With SG4, we obtain for the Hf-Pd-Ga compound HfPdGa (P-6m2) a DOS near E$_{F}$ (about ±0.2 eV) of 0.607 states/eV per atom.
Calculations on RhPt5 (P2/m) with r²SCAN+D3(BJ)-ATM yield a mean atomic volume of 15.0 Å^3/atom.
With DFT (PBEsol), we obtain for the Nb-Ga compound NbGa (Cmcm) a mean atomic volume of 16.2 Å^3/atom.
Calculations on GaScCO (R-3m) with DD-RSH-CAM yield a theoretical E$_{g}$^dir of 2.434 eV.